First-principles data

When a gain peak (mostly the scissor of BH2 bonded to two Ge) in the infrared difference spectrum (after less before, reacting groups only, field normal to the surface, 20 cm-1 line width) of the step BH3(g) → BH2* + H* (at the two atoms of one dimer (bare Ge and bare Ge)) on bare Ge(001)-2×1 (simulation cell of 2.6 nm²) is calculated with r2SCAN+rVV10 (remark: other bonds also changed, which the equation doesn't show; the product may have lower forms), the harmonic frequency ω is 1070 cm^-1. When an O atom (bonded to 3 In; 3.91 Å from the defect) at interstitial H (charge -1; as a hydroxyl; nearest metals In at 2.6 Å, In at 2.7 Å, In at 2.8 Å, In at 3.5 Å and In at 3.6 Å) in amorphous In₂O₃ is calculated with LAK on r2SCAN geometries (remark: such values missed their lab check; a learned potential made the glass; the structure isn't a minimum in HSE06; it may ionize in a larger cell; metals trap two of the electrons, and in HSE06 such forms are almost never as stable as charge +1; includes a lasting rearrangement of the glass), the ¹⁷O quadrupolar coupling constant C_Q is 5.29 MHz.